1. trigonal F6LiRbSn(11-20) surface (P312, No. 149), 10.8 Å thin film: SOGGA (remark: doubtful: it includes the strain energy of another functional's geometry) surface energy 0.69 J m-2
2. monoclinic CoCr2Te4(110) surface (C2/m, No. 12), 11.2 Å thin film: HSE06 calculated energy gap 0.00 eV
3. tetragonal Pd2Y3(100) surface (P4/mbm, No. 127), 11.5 Å thin film: MS-PBEl (remark: doubtful: it includes the strain energy of another functional's geometry) surface energy 1.18 J m-2
4. Ti6In2N (Fm-3m): PET-OMat-S (machine-learned potential) ΔH_f -0.56 eV/atom
5. trigonal MoS4Zr (P-3m1, No. 164), neutral V_S (site 3 of 4), 48 atoms per supercell: rVV10 electronic DOS in a window of about ±0.4 eV centered on the Fermi energy 0.327 states/eV per atom
6. tetragonal Nb2PdZr2 (I4/mmm, No. 139), neutral Zr_Pd, 25 atoms per supercell: mBEEF electronic DOS in a window of about ±0.4 eV centered on the Fermi energy 1.052 states/eV per atom
7. La2ScAlO6 (R-3): PBEsol (remark: doubtful: the cell and its end members may not have kept one structure) excess enthalpy over a mechanical mixture of R-3c LaAlO3 and R-3c LaScO3 7.573 meV/atom
8. cubic CsF6Rb2Sc (Fm-3m, No. 225): rSCAN (remark: doubtful: it includes the strain energy of another functional's geometry) ΔH_f -3.47 eV/atom